## LaFeAl<sub>4</sub> (Pmma), (001) slab, 20.7 Å thick layer
optPBE-vdW results
remark: doubtful: it includes the strain energy of another functional's geometry
surface energy σ: 1.24 J m-2

## Sr5Se4Te (I4/m), (001) surface, 9.4 Å film
r2SCAN meta-GGA results
surface energy σ: 0.38 J m-2

## θ-CuGa<sub>2</sub>, (001) slab, 17.3 Å thick layer
r2SCAN meta-GGA results
surface energy σ: 1.11 J m-2

## CaMgAu<sub>2</sub> (R-3m), (10-10) slab, 9.4 Å thick layer
r2SCAN meta-GGA results
surface energy σ: 0.88 J m-2

## SrMgGe<sub>3</sub> (Cmcm), (110) slab, 8.5 Å thick layer
DFT-LDA results
remark: doubtful: it includes the strain energy of another functional's geometry
surface energy σ: 0.87 J m-2

## MgYAl<sub>4</sub> (P-3m1), (10-10) slab, 9.5 Å thick layer
DFT (PBEsol) results
surface energy σ: 1.12 J m-2

## La<sub>2</sub>Ni (C2/m), (110) slab, 14.0 Å thick layer
r2SCAN meta-GGA results
surface energy σ: 0.82 J m-2

## BaMgAsH (P3m1), (11-20) slab, 9.0 Å thick layer
r2SCAN meta-GGA results
surface energy σ: 0.75 J m-2

## Ti<sub>3</sub>Fe<sub>2</sub>Ga (P4/mmm), (101) slab, 8.3 Å thick layer
PET-OMat-S (machine-learned potential) results
surface energy σ: 2.10 J m-2

## CdGa4Sb4S (R3m), (11-20) surface, 6.4 Å film
HSE06 hybrid DFT results
surface energy σ: 0.51 J m-2

## Co<sub>3</sub>PdNi (Cmcm), (001) slab, 6.0 Å thick layer
SevenNet-0 (machine-learned potential) results
surface energy σ: 1.65 J m-2

## AuCu3-type YSn<sub>3</sub> (Pm-3m), (111) slab, 8.0 Å thick layer
CHGNet 0.3.0 (machine-learned potential) results
surface energy σ: 0.35 J m-2